Task: estimate the PBEsol ΔSCF on r2SCAN+rVV10 geometries result for a surface Mg atom (bonded to 5 O; 1.1 Å below the adsorbate-free surface's top heavy atom) beside intact adsorbed SiH2Cl2 on hydroxylated MgO(111), with 13.1 bridging OH per nm² (coverage 1.09 per nm²) (remark: its lab check passed, but had no case like this; its calibration, in a metal, may not carry over; at best metastable, as a reacted form is lower; a bond of the surface opens).
Answer: Mg 2p3/2 binding energy (referenced to the vacuum level of the adsorbate-free surface, calibrated to one measured line) 51.71 eV